We ran one-shot HSE06 on r2SCAN+rVV10 orbitals and geometries on an unsupported 8-cation-layer (101) slab cleaved from ferroelectric o-HfO2 (Pca21) (polar c axis, 1×2 supercell, 1 F⁻ adsorbed on the positive surface and as many O replaced by F on the negative surface per 73 Å² cell) (remark: not checked against measurements; the bare film is only metastable) and found that its IE shift vs. bare film (from bulk Ev, avg. of both faces) is 0.39 eV.
We ran HSE06 on r2SCAN+rVV10 geometries on a free-standing (101) film of 8 cation layers cut from polar orthorhombic (Pca21) ZrO2 (polar axis c, with 1 × (O²⁻ added on the positive face and O²⁻ taken off on the negative face) per 37 Å² cell) (remark: not checked against measurements; the bare film is only metastable) and found that its IE shift vs. bare film (from bulk Ev, avg. of both faces) is -0.72 eV.
When an unsupported 8-cation-layer (011) slab cleaved from ferroelectric o-Hf0.5Zr0.5O2 (Pca21) (1×2 slab, polar along c, layer-by-layer Hf/Zr ordering, each 75 Å² cell carrying 3 added OH⁻ on its positive face and as many H⁺ on its negative face) is calculated with r2SCAN+rVV10 (remark: not checked against measurements; the bare film is only metastable; it may have no barrier to the lower form; sensitive to the arrangement of H; only metastable), the IE shift vs. bare film (from bulk Ev, avg. of both faces) is 0.38 eV.
We ran one-shot HSE06 on r2SCAN+rVV10 orbitals and geometries on a free-standing (001) nanosheet of β-Ga2O3 (C2/m) containing 6 layers of cations (p(2×1), 2 NH on O sites on each face per 37 Å² cell, hkl on a = 12.2, b = 3.0, c = 5.8 Å) (remark: not checked against measurements; sensitive to the arrangement of H) and found that its IE shift vs. bare film (from bulk Ev, avg. of both faces) is -2.60 eV.
When brookite TiO2(210) (Pbca, free-standing slab, 4 cation layers) (indices for (a, b, c) = (9.2, 5.4, 5.1) Å, 4 HF(ads) per 73 Å² on each side) is calculated with one-shot HSE06 on r2SCAN+rVV10 orbitals and geometries (remark: not checked against measurements; sensitive to the arrangement of H), the IE shift vs. bare film (from bulk Ev, avg. of both faces) is 0.23 eV.